Computed values

crystal	symmetry	system	theory	remark	net magnetic moment μ [Bohr magnetons per atom]	measured
As<sub>4</sub>U<sub>3</sub>	I-43d, cubic	-	DFT-PBEsol	-	0.84	saturation moment per atom = 0.733 μB (Th3P4 type)
PrCuO3	R-3c	+1.12% shear strain between [11-20] and [0001]	DFT-HSE06	doubtful	0.40	-
W2FePt9	P4/mmm	-	r2SCAN-L	-	0.36	-
SrMnSi	P4/nmm	-	HISS	-	1.29	-